Simulation summary

BiSb5Se9, 2D form by GGA-PBEsol → E_vac − E_CBM 4.96 eV
Sb2Te3, 2D form, in-plane εxx = εyy = +1.5% by PBE+D3(BJ) → E_vac − E_CBM 4.36 eV
SnO, sheet by WC → E_vac − E_CBM 2.30 eV
Mg2SnBr6, 2D form by PW91 → E_vac − E_CBM 3.49 eV
SnS2, 2D form by optB88-vdW → E_vac − E_CBM 5.63 eV
Sb2Ge3O9, sheet, +1.5% uniaxial strain in its plane, at right angles to a shortest lattice vector, other dimensions held by GGA-PBEsol → E_vac − E_CBM 2.38 eV
GaS, sheet by optB88-vdW → E_vac − E_CBM 4.06 eV
In2S3, 2D form, lattice parameters set to Sb2S3 values by TPSS → E_vac − E_CBM 4.04 eV